Calculated properties

compound & method & remark & electron barrier from the lower sheet into the upper [eV] \\
\hline
BiOCl on In2Se3-oct & r2SCAN+rVV10 with HSE06 band edges & - & 0.718 \\
MgAl2Se4/In2Se3-tet heterobilayer & r2SCAN+rVV10 with HSE06 band edges & - & 0.717 \\
CaFI/WSi2N4 heterobilayer & r2SCAN+rVV10 with HSE06 band edges & - & 1.17 \\
SbI3/TiNBr heterobilayer & r2SCAN+rVV10 with HSE06 band edges & - & 1.31 \\
CaFI on MoSeS & r2SCAN+rVV10 with HSE06 band edges & - & 2.56 \\
WSTe on MoSeTe & r2SCAN+rVV10 with HSE06 band edges & - & 0.417 \\
TeO2/HfSe3 heterobilayer & r2SCAN+rVV10 with HSE06 band edges & - & 1.70 \\
InOBr on SnS & r2SCAN+rVV10 with HSE06 band edges & - & -1.26 \\
SrFI/HfSe3 heterobilayer & r2SCAN+rVV10 with HSE06 band edges & - & 2.84 \\
MoSTe/MoSi2N4 heterobilayer & r2SCAN+rVV10 with HSE06 band edges & - & 0.367 \\
WSeS/WSe2 heterobilayer & r2SCAN+rVV10 with HSE06 band edges & - & -0.460 \\
WTe2/ZrS2 heterobilayer & r2SCAN+rVV10 with HSE06 band edges & unreliable, as it has next to no gap & 1.21 \\
MoTeSe/PdSe2 heterobilayer & r2SCAN+rVV10 with HSE06 band edges & - & -0.482 \\
PdS2 on HfSe2 & r2SCAN+rVV10 with HSE06 band edges & - & 0.741 \\
ZrS2 on MoSeS & r2SCAN+rVV10 with HSE06 band edges & - & -0.634 \\
ZrNI on ZrNCl & r2SCAN+rVV10 with HSE06 band edges & - & 0.346 \\